Calculated properties

molybdenum dibromide dioxide (MoO2Br2), freestanding sheet by optB88-vdW → ionization energy 6.71 eV
MoW3Se6Te2, sheet, +2% uniaxial strain in its plane, at right angles to a shortest lattice vector by DFT (r2SCAN) (remark: doubtful) → ionization energy 4.97 eV